First-principles data

compound	space group	system	method	remark	electron affinity χ [eV]
Pr3AsS5Cl2	Cc	(010) surface, ending in 2 Cl over 3 Pr, As and 2 S, from the bulk band edges	r²SCAN	4f levels left out	3.3
Gd5Y11O24	P1	(-311) surface, ending in 3 O over 3 O, 3 O, 3 O and Gd3Y3, from the bulk band edges	HSE	-	1.3
(010) AlGaS3 surface	Cc, No. 9	top layer GaS (out of AlGaS3), then AlS2 (out of AlGaS3) and AlGaS3, from the bulk band edges	HSE	-	3.2
(001) Ti4Ba3O9 surface	C2, No. 5	top layer Ti, then 3 O, from the bulk band edges	r²SCAN+U	-	2.3
(110) grossite Al4CaO7 surface	-	top layer O, then Al, a half-occupied layer of O and Al, from the bulk band edges	r²SCAN	-	3.8
(110) AlCuSeS surface	Cc, No. 9	top layer Cu, then Se and Cu, from the bulk band edges	HSE	-	3.2
(001) monoclinic YO2H surface	-	top layer O, then H, from the bulk band edges	HSE	-	-0.2
(100) Ca3Si8P14 surface	P2_1/c, No. 14	top layer P, then P, P and 2 Si, from the bulk band edges	HSE	-	4.0
(111) Cu4CaSr3O8 surface	Pmmm, No. 47	top layer CuO, then SrO, CuO and CaO, from the bulk band edges	r²SCAN	-	4.7
(100) ullmannite-type IrBiS surface	-	top layer BiS, then Ir, from the bulk band edges	r²SCAN	-	4.0
(100) Zn4OS3 surface	P-43m, No. 215	top layer a half-occupied layer of Zn, then 2 S, from the bulk band edges	HSE	-	3.9
(001) VAgTeO5 surface	P2_1/c, No. 14	top layer a half-occupied layer of O, then Te, Ag, O, O, O, V, a half-occupied layer of O and 2 O, from the bulk band edges	r²SCAN	-	3.2
(010) C4H14MnN8O6 surface	P-1, No. 2	top layer O (out of HO), then H (out of HO) and H, from the bulk band edges	HSE	-	4.7
(101) CuYOTe surface	P4/nmm, No. 129	top layer Y, then CuO, from the bulk band edges	HSE	-	1.5
(01-12) Al8Sr14Ge3 surface	R-3, No. 148	top layer Al, then Sr, from the bulk band edges	r²SCAN	-	2.5
Gd2WO6	P212121	(010) surface, ending in Gd over O, from the bulk band edges	HSE	-	2.8